We ran r²SCAN-D4//ωB97X-D3(BJ) on the gas-phase dissociative ionization e⁻ + GaMe(NMe2)2 → GaMe(NMe2)⁺ + NMe2 + 2 e⁻ (remark: not checked against measurements) and found that its thermochemical onset at 0 K is 9.11 eV.

We ran r²SCAN+rVV10 on (001)-oriented polar orthorhombic Hf0.5Zr0.5O2 (space group Pca2_1) between short-circuited (110)-oriented molybdenum electrodes (8 cation planes thick, ordered alloy, bcc Mo strained to fit the film, abrupt single-domain model, polarization counted from cubic fluorite, at the interface that the polarization points away from) (remark: not checked against measurements) and found that its number of contacts per unit area between film O and electrode Mo atoms is 18.9 per nm², its min. contact length (film O to electrode Mo) is 2.07 angstrom, its average O(film)–Mo(electrode) bond length is 2.19 angstrom, its number of contacts per unit area between film Hf and electrode Mo atoms is 12.6 per nm², its min. contact length (film Hf to electrode Mo) is 2.93 angstrom and its average Hf(film)–Mo(electrode) bond length is 3.41 angstrom.

We ran ωB97M-V/C-PCM//B3LYP-D4 with no outer waters on the substitution step from [Zr(OH)4(H2O)2] + C2H2O4 to [Zr(C2O4)(OH)2(H2O)3] + H2O in water (ligand, in any protonation state: oxalate) (remark: not checked against measurements, and ωB97M-V/SMD's mean absolute error on binding constants is 8.1 log units) and found that its decadic logarithm of Keq at 25 °C is 13.4.

We ran ωB97M-V without VV10//ωB97X-D3(BJ) on gaseous SnMe3(Me-amd) (name: (N,N'-dimethylacetamidinato)trimethyltin) (remark: not checked against measurements) and found that its static isotropic electronic polarizability α_iso is 21.5 Å³.

When a Hg atom occupying a Ga lattice site in InGaZnO4 (P2/m, #10) (with its cations ordered, in its lowest form at each charge) is calculated with DFT (r2SCAN) (remark: not checked against measurements), the charge-state +1 relaxation volume, Fermi level pinned to the valence band edge is 11.9 Å³, the ΔV_rel (q = +1, EF = EC) is 15.1 Å³, the gradient of formation energy against tensile biaxial strain, (001) plane, charge +1, p-type limit (EF at VBM) is -110 meV/% and the ∂E_form/∂ε for [100] uniaxial loading with free lateral relaxation, tensile strain positive, charge +1, Fermi energy at the VBM is -38 meV/%.

When the reaction Si(SiH3)4(g) → Si(SiH3)3* + SiH3* (dissociative adsorption) at two neighbouring rebonded atoms at a step's foot (bare Si and bare Si) on otherwise H-terminated Si(001)-(2×1) with rebonded SB steps (4.73 nm² cell) is calculated with HSE06-D3(BJ)//r²SCAN+rVV10 (remark: r2SCAN+rVV10 missed its lab check on barriers; a barrierless path may exist), the transition-state energy relative to the adsorbed state is 0.44 eV, the transition state energy with respect to the isolated reactants is -0.57 eV, the energy barrier of the reverse step is 2.71 eV and the Ea,overall (largest energy increase from any state to a later one) is 0.44 eV.

We ran r²SCAN+rVV10 on a C atom (in a molecule with no bond to the surface; bonded to 2 F and C; one of 2 alike) of intact adsorbed hexafluorobutadiene on a-SiO2 with OH coverage of 4.1 nm⁻² (coverage 0.69 per nm²) (remark: one small patch, and a learned potential made the glass; the surface is metastable, as it has a lower form) and found that its shortest C–F bond length is 1.30 angstrom, its C-F bond length (max) is 1.31 angstrom, its internuclear distance of the carbon-carbon bond is 1.33 angstrom and its height along the surface normal, measured from the adsorbate-free slab's topmost heavy atom is -1.3 angstrom.

When the reaction Ru(CH2C(CH)CH2)(cymene)* → Ru(cymene)* + CH2C(CH)CH2* on Ru(0001) (cymene: p-cymene) is calculated with r²SCAN+rVV10//rev-vdW-DF2 (remark: this method puts whole depositions too far uphill), the energy of reaction with all species adsorbed separately is 0.03 eV.

When the reaction N-H* + Hf(NMe2)4 → N-Hf(NMe2)3* + HNMe2 (Hf(NMe2)4 = tetrakis(dimethylamido)hafnium) at a full inhibitor layer of bis(dimethylamino)dimethylsilane (bound by SiMe2(NMe2)2 + H* → SiC4H12N* + C2H7N; 2.0 per nm²) on β-Si3N4(0001) with surface group densities of 6.0 nm⁻² (OH) and 6.0 nm⁻² (NH) (1.50 nm² cell) is calculated with optB88-vdW//r²SCAN+rVV10 (remark: not checked against measurements; a surface atom is drawn up, over an unknown barrier; from a constrained structure, not a true saddle; other bonds change too; the slab has a lower form), the TS energy relative to separated reactants is 4.23 eV, the ΔE‡ (from the adsorbed state) is 5.02 eV and the increase in TS energy caused by the inhibitor, relative to the uninhibited surface, each at its best site is 4.73 eV.

We ran hybrid DFT (HSE06) on substitutional O2 on the Se site in a freestanding 2H-MoSe2 monolayer (remark: not checked against measurements) and found that its defect formation energy in the neutral charge state, with chemical potentials set by O2 gas and solid Se is -0.50 eV.

We ran ωB97M-V//ωB97X-D3(BJ) on gaseous AsH2Ph (name: phenylarsine) and found that its energy change of the cation on relaxation from the neutral geometry is -0.69 eV.

When an extra Na atom in porous organosilicate dielectric (SiCOH) with 2 CH3 : 3 Si (charge 0, mean over cells) is calculated with DFT (r2SCAN) (remark: not checked against measurements; the glass is a bond-switching model), the energy barrier to migrate 10 Å from the most stable site is 0.24 eV.

When the etch step *MoI2 + *I → MoI3(g) (the Mo is an adatom, and takes I from the terrace) on Mo(110) with 3.6×10¹⁴ cm⁻² I adsorbed on the terrace (1.12 nm² cell) is calculated with r²SCAN+rVV10, the Mo-I separation at the saddle point (bond formed in the reaction) is 3.15 angstrom, the Mo–I separation at the saddle point (shortest of 3 bonds broken in the reaction) is 2.85 angstrom, the Mo–I separation at the saddle point (longest of 3 bonds broken in the reaction) is 3.07 angstrom and the lower bound on the imaginary-mode wavenumber of the transition state is 12 cm-1.

We ran transition-state theory with Eckart tunneling on PW6B95-D3(BJ)//ωB97X-D3(BJ) on the gas-phase oxidative addition Ru(C2H5)Cp(CO) + CH3CH2I → Ru(C2H5)2CpI(CO) (remark: the same calculation in ωB97M-V missed its lab check on rates; may be far slower at low pressure; backside and radical paths weren't searched) and found that its base-10 logarithm of the limiting high-pressure rate constant k∞ in cm³ molecule⁻¹ s⁻¹ at 100 °C is -28.9, its base-10 logarithm of the limiting high-pressure rate constant k∞ in cm³ molecule⁻¹ s⁻¹ at 200 °C is -26.1, its base-10 logarithm of the limiting high-pressure rate constant k∞ in cm³ molecule⁻¹ s⁻¹ at 300 °C is -24.2 and its base-10 logarithm of the limiting high-pressure rate constant k∞ in cm³ molecule⁻¹ s⁻¹ at 400 °C is -22.9.

When zinc blende Al0.75Sc0.25N with Hf on 18.8% of the cation sites and compensating vacancies on 6.25% of the cation sites (stress-free, one quasi-random Al24Sc12Hf9N48 cell) is calculated with HSE06 on r²SCAN+rVV10 geometries (remark: not checked against measurements), the energy referenced to the wurtzite polymorph is 158.4 meV per formula unit.

We ran DFT (r2SCAN) on La on Ti's site in TiSi2 (Fddd) and found that its Bader charge on La is 1.05 e, its La site moment, m(La) is 0.0 μ_B, its V_rel is 25.8 Å³, its shortest La-Si interatomic distance is 2.75 angstrom and its shortest La-Ti interatomic distance is 3.11 angstrom.